{"formula": "Cd2Zn6S7Se", "sg": "Cm", "xc": "PBEsol+D3(BJ)", "hole effective mass (harmonic mean over directions) [mₑ]": 0.467}
{"formula": "Zn2SnGeO6", "sg": "R3, No. 146", "xc": "DFT (PBEsol)", "remark": "doubtful", "hole effective mass (harmonic mean over directions) [mₑ]": 2.586}
{"formula": "CdZnSSe", "sg": "P3m1, No. 156", "case": "+1.5% biaxial strain in the (0001) plane, other dimensions held", "xc": "r2SCAN meta-GGA", "hole effective mass (harmonic mean over directions) [mₑ]": 0.389, "strain energy per atom [meV atom⁻¹]": 3.976, "average in-plane normal stress (+ tensile, − compressive) [GPa]": 1.915}
{"formula": "GaAl4P2Sb3", "sg": "R3m, No. 160", "xc": "DFT (PBEsol)", "remark": "doubtful: the gap is so narrow that the bands may be inverted", "hole effective mass (harmonic mean over directions) [mₑ]": 0.174}
{"formula": "ordered WSe1.5Te0.5", "sg": "P3m1, No. 156", "case": "-1% uniaxial strain along [11-20]", "xc": "optB88-vdW", "hole effective mass (harmonic mean over directions) [mₑ]": 1.022, "strain energy per atom [meV atom⁻¹]": 1.153, "tension-positive uniaxial stress [GPa]": -1.636}
{"formula": "cubic ZrO2", "sg": "Fm-3m", "xc": "DFT (PBE)", "hole effective mass (harmonic mean over directions) [mₑ]": 0.711}
{"formula": "ordered Hf0.25Zr0.75S2", "sg": "Amm2, No. 38", "xc": "DFT (PBE)", "hole effective mass (harmonic mean over directions) [mₑ]": 0.383}
{"formula": "InAlO3", "sg": "R3c, No. 161", "xc": "DFT (PBEsol)", "hole effective mass (harmonic mean over directions) [mₑ]": 2.707}
{"formula": "AlB3N4", "sg": "P-4m2, No. 115", "case": "+3% biaxial strain in the (110) plane", "xc": "r2SCAN meta-GGA", "hole effective mass (harmonic mean over directions) [mₑ]": 0.715, "strain energy per atom [meV atom⁻¹]": 24.47, "average in-plane normal stress (+ tensile, − compressive) [GPa]": 18.53}
{"formula": "Hf2Sn2SeS7", "sg": "P1", "case": "+1.5% biaxial strain in the (001) plane", "xc": "DFT (PBE)", "remark": "doubtful: the gap is so narrow that the bands may be inverted", "hole effective mass (harmonic mean over directions) [mₑ]": 0.735}
{"formula": "BiSbS3", "sg": "Cm, No. 8", "xc": "PBE+D3(BJ)", "hole effective mass (harmonic mean over directions) [mₑ]": 0.362}
{"formula": "PbSi5C6", "sg": "P31m, No. 157", "xc": "DFT (PBE)", "hole effective mass (harmonic mean over directions) [mₑ]": 0.633, "polycrystalline shear modulus in the Voigt-Reuss-Hill approximation [GPa]": 153.9, "VRH Young's modulus [GPa]": 362.6, "C11 [GPa]": 414.4, "C12 [GPa]": 93.33}